Computed values

Crystal & Space group & Case & Theory & Remark & Result \\
\hline
sapphire (Al$_2$O$_3$) & - & Ta$_\text{Al}$ defect, charge -3, spin 1/2, about C1 symmetry, nucleus: Al with 6 O at 1.86 to 2.07 Å, 3.59 Å from the atom with the most spin & DD-PBE0 on HSE06 geometries & this charge is never the stable one & ²⁷Al quadrupolar coupling constant 4.62 MHz; N↑ − N↓ in the atom's Voronoi cell 0.002 electrons \\
N at a subsurface interstitial site of the Al/Rh-terminated RhAl(110) surface & - & 1.3 N atoms/nm², most stable site up to 2.15 Å deep & rev-vdW-DF2 & - & max. host atom displacement 0.56 Å; elastic energy of the host crystal 0.86 eV \\
amorphous In-Ga oxide (In:Ga = 1:2) & - & O atom (neighbours Ga at 1.83 Å (which has 4 O), Ga at 1.86 Å (4 O), In at 2.17 Å (5 O); 2.64 Å from the defect) at an O vacancy (charge 0; the missing O was bonded to 2 In and 2 Ga; nearest metals Ga at 1.5 Å, In at 1.8 Å, In at 2.2 Å, Ga at 2.5 Å and Ga at 3.7 Å) & r2SCAN meta-GGA & not checked against measurements; a learned potential made the glass; with the core hole its sign may differ & initial-state ΔBE(O 1s) vs. the O mean in the defect-free film 0.75 eV; initial-state contribution to the O 1s binding energy shift, referenced to the same atom with no defect present 0.57 eV \\
F-covered monoclinic HfO$_2$($\bar{1}$11), 18.3 F atoms/nm² & - & ligand transfer F* + TiCl4 → Cl* + TiFCl3, which hands Cl to a top Hf atom (originally bonded to 5 F and 3 O; already with 2 Cl in place of as many F; already 2.8 Å from its original site), 1.31 nm² cell & ωB97M-V//r2SCAN+rVV10 & not checked against measurements; the starting surface has a lower form; the surface is metastable, as it has a lower form & ΔE of the deepest bound state found vs. the separated reactants -1.60 eV; reaction energy from the strongest-bound state located to the separated products 1.74 eV \\
the reaction SiCl2* → SiCl* + Cl* on Si-terminated Mo3Si(110) precovered with 8.9 C per nm² & - & 1.35 nm² cell & RPBE//rev-vdW-DF2 & the saddle has no imaginary mode on a rigid slab; the surface itself rearranges; may include a further rebuilding of the surface; any barrier to entering the layer is left out & E$_{TS}$ relative to the gas-phase reactant -0.75 eV \\
HF-modified Ge(100) (1.6 HF nm⁻² added to the bare p(2×2) buckled-dimer surface) & - & recoil ejection of H from the surface, kick along the outward normal to the H atom, which has 1 H-Ge bond to the surface and lies 0.15 Å below the highest atom, 1.28 nm² cell at 0 K & r2SCAN molecular dynamics & this method missed its lab check on differences between elements' cohesive energies; from the kinematics of one elastic head-on hit from behind, so not a sputtering threshold & minimum He ion energy needed to transfer the threshold recoil energy 4.98 eV; minimum Ne ion energy needed to transfer the threshold recoil energy 17.7 eV; minimum Ar ion energy needed to transfer the threshold recoil energy 33.3 eV; minimum Kr ion energy needed to transfer the threshold recoil energy 68.1 eV; minimum Xe ion energy needed to transfer the threshold recoil energy 106 eV; electron beam energy at the knock-on threshold 1.47 keV \\
Mo substituting for Ni at the (011) twin boundary in MnP-type NiSi & - & substituting on the most compressed Ni site, one solute atom per 0.66 nm² & r2SCAN meta-GGA & not checked against measurements & E$_{seg}$ relative to a substitutional site in bulk NiSi (negative if bound) 0.27 eV \\
diamond cubic Si & Fd$\bar{3}$m & Bi$_\text{Si}$–Si$_\text{i}$, net spin 0 μB at charge +1 and 1 μB at charge 0, in a metastable form at charge 0 & HSE06 hybrid DFT & such barriers missed their lab check, and real ones can be far lower & Marcus-theory energy barrier to electron capture, initial charge +1 0.05 eV \\
aqueous oxidation of the Ge-H bond of GeH2(GeH3)-H (a cluster model of germanium) by H2O2 with F⁻ & - & 3 further explicit waters, etchant at 1 mol/L, its parts already together, one-step oxidation & r2SCAN-D4/SMD//B3LYP-D4 & this method missed its lab check; the change with temperature is unreliable; B3LYP-D4 and ωB97M-V disagree, so the saddle may be misplaced; ωB97M-V's barriers for Ge and SiGe are far above those from measured etch rates & per-bond log10 TST rate (rate in s⁻¹) for 1 M preassociated etchant at T = 80 °C -2.7 \\
Al & Fm-3m & Ru-H pair (Ru on Al's site and interstitial H), 108-site supercell, 4.41 Å apart, sharing 1 host neighbour, H beside 4 Al & RPBE on rescaled r2SCAN geometries & not checked against measurements & pair binding energy (positive when binding is favorable) -0.006 eV \\
O vacancy in the near-interface region of amorphous HfO$_2$ on a single MoS$_2$ layer & - & 5.2 Å into the amorphous HfO2 from interface 1, at a site bonded to 4 Hf & HSE06+D3(BJ) & one site in one model; one charge is only metastable; a nearby site is lower; a lower state of another sort isn't counted; not converged with the cell's size; a lower structure may be missing; this method missed its lab check; includes rebonding & mass-weighted atomic displacement on charge capture or emission, ΔQ (+2/+1) 17.8 amu^½ Å \\
reaction AlCpI* → Al(Cp)* + I* on Al-terminated D023-ZrAl3(110) & - & - & rev-vdW-DF2 & - & breaking Al-I bond distance at the TS 3.14 Å; ν‡ (magnitude of the imaginary frequency, fixed slab) 20 cm-1; net charge on the adsorbate at the saddle point (Bader partitioning) -0.77 e; ZPE(TS) − ZPE(reactant state) -0.01 eV \\
amorphous Ga-Zn mixed oxide with a molar Ga-to-Zn ratio of 2:1 & - & O atom (bonded to 3 Ga and 1 Zn; to 2 Ga and 2 Zn without the defect; 3.82 Å from the defect) at an O vacancy (charge 0; the missing O was bonded to 2 Ga and 2 Zn; nearest metals Zn at 2.1 Å, Ga at 2.2 Å, Ga at 2.2 Å, Zn at 2.3 Å and Ga at 3.5 Å) & HSE06 on r2SCAN geometries & such values missed their lab check; a learned potential made the glass & C_Q (e²qQ/h) of ¹⁷O -2.54 MHz \\
bare TiN (100) substrate & - & Cl atom (bonded to W, and to Ti of the surface; one of 4 alike) of intact adsorbed WCl5, coverage 0.86 per nm² & r2SCAN ΔSCF on r2SCAN+rVV10 geometries & its lab check passed, but had no case like this & Cl 2p3/2 binding energy (referenced to the Fermi level, calibrated to one measured line) 199.19 eV \\
the reaction RhCp(CO)2* + O* → Rh(CO)2* + cyclo[CH(O)CHCHCHCH]* on Rh(100) & - & - & RPBE//rev-vdW-DF2 & this method puts whole depositions too far uphill; an adsorbate's ring lies on the surface, and has nearly left its metal & reaction energy for separately adsorbed reactants and products -0.35 eV \\
SiGe:Se (F-43m, N_Se = 3.7×10²⁰ cm⁻³, 1.56% of Ge sites) & - & ordered alloy, periodic array of neutral dopants, at the undoped r2SCAN lattice, no spin-orbit coupling & LAK on r2SCAN geometries & not checked against measurements; its carriers are neither clearly free nor bound & computed centre of gravity of the impurity band in the band gap above the top of the valence band 0.95 eV; computed onset of the in-gap impurity band (VBM set to zero) 0.61 eV; computed in-gap impurity band top (VBM = 0) 1.05 eV; proportion of in-gap impurity band states occupied by electrons 97 %; in-gap IB weight on Se 14 %; contribution of the atoms neighboring Se to the in-gap impurity band 37 % \\
interstitial hydrogen close to the interface of SiO$_2$ with the (001) face of silicon (model 2) & - & 7.0 Å into the Si from interface 2, bonded to 2 Si at charge +1, bonded to 1 Si at charge -1 & HSE06 hybrid DFT & one site in one model; its depth differs with its charge & net magnetic moment (spin only) in charge state -1 0.00 μB; shortest bond length of the H atom, to Si, charge state -1 1.700 Å; atomic charge of H in the intrinsic atomic orbital basis, charge state -1 -0.24 e \\
amorphous 5:1:3 indium-gallium-zinc oxide & - & metal with a share of the trapped electrons at interstitial H (charge -1; with two electrons trapped on metals) & LAK ΔSCF on r2SCAN geometries & not checked against measurements; a learned potential made the glass; most sites may ionize in a larger cell; most sites include a lasting rearrangement of the glass; most sites are probably less stable than at charge +1 & 1σ width of the Zn 2p core-level shift (CLS) distribution for the 7 sites where that species is Zn 0.11 eV \\
reaction cod* + O* → cyclo[CCH$_2$CH$_2$CHCHCH$_2$CH$_2$CH]* + OH* on Ir(100) & - & cod: 1,5-cyclooctadiene & rev-vdW-DF2 & - & breaking C-H bond distance at the TS 1.37 Å; forming H-O bond distance at the TS 1.25 Å; ν‡ (magnitude of the imaginary frequency, fixed slab) 1495 cm-1; net charge on the adsorbate at the saddle point (Bader partitioning) -0.74 e; ZPE(TS) − ZPE(reactant state) -0.14 eV \\
A-La$_2$O$_3$ & - & Bi$_\text{La}$ defect, charge +1, spin 1/2, about C3v symmetry, nucleus: La with 7 O at 2.38 to 2.75 Å, 5.32 Å from the atom with the most spin, mean of 3 alike & PBEsol on HSE06 geometries & this charge is never the stable one; the isotropic part lacks core polarization & ¹³⁹La isotropic hyperfine coupling constant 11.3 MHz; anisotropic ¹³⁹La hyperfine coupling constant b (A∥ = a + 2b) 5.79 MHz \\
wurtzite-structure Zn$_{0.67}$Mg$_{0.33}$O with 4.17% of its cation sites occupied by Sr & - & stress-free, one quasi-random Zn30Mg16Sr2O48 cell, uniform polarization reversal through the layered hexagonal structure & DFT (PBEsol) & not checked against measurements & polarisation switching barrier 66.3 meV per formula unit; ΔE between final and initial polarization states, E$_{final}$ − E$_{initial}$, with dopants kept on their original sites 0.8 meV per formula unit; spontaneous polarization P$_s$ (half the switched charge along c) 79.8 μC/cm² \\
near-surface outward diffusion of atomic S in the Si-terminated PtSi(011) slab & - & axes b < a < c, 1.3 S atoms/nm², from its most stable site up to 2.37 Å deep to that on the surface & r2SCAN+rVV10 on rescaled rev-vdW-DF2 geometries & not checked against measurements; a host atom moved far off its site; metastable, as a structure with a displaced host atom lies lower; the saddle leads to a state with a displaced host atom & energy barrier for the entire pathway, neglecting zero-point vibrational energy 0.08 eV \\
amorphous AlF3 & - & reaction Al* + 3 F* + 2 CO(g) → Al vacancy + AlF3(CO)2(g) at a top Al atom (originally bonded to 5 F), 1.39 nm² cell & RPBE//r2SCAN+rVV10 & not checked against measurements; one site of one small amorphous model & net reaction energy per atom removed 1.72 eV \\
amorphous In-Zn mixed oxide with a molar In-to-Zn ratio of 5:1 & - & In atom (bonded to 5 O; 3.69 Å from the defect) at an O vacancy holding two H (charge 0; as two H on metals; the missing O was bonded to 3 In; nearest metals In at 2.0 Å, In at 2.3 Å, In at 2.5 Å, Zn at 2.9 Å and In at 3.4 Å) & r2SCAN meta-GGA & not checked against measurements; a learned potential made the glass; with the core hole its sign may differ & initial-state ΔBE(In 1s) vs. the In mean in the defect-free film -0.25 eV; initial-state contribution to the In 1s binding energy shift, referenced to the same atom with no defect present 0.05 eV \\